{"compound": "HfTaMoIr", "space_group": "F-43m", "method": "r2SCAN", "average atomic basin volume of hafnium from Bader analysis [Å3]": 12.4, "average atomic basin volume of tantalum from Bader analysis [Å3]": 14.3, "average atomic basin volume of molybdenum from Bader analysis [Å3]": 17.8, "average atomic basin volume of iridium from Bader analysis [Å3]": 22.7}
{"compound": "PtZnSb", "space_group": "F-43m", "method": "r2SCAN", "average atomic basin volume of platinum from Bader analysis [Å3]": 23.2, "average atomic basin volume of zinc from Bader analysis [Å3]": 13.7, "average atomic basin volume of antimony from Bader analysis [Å3]": 22.4}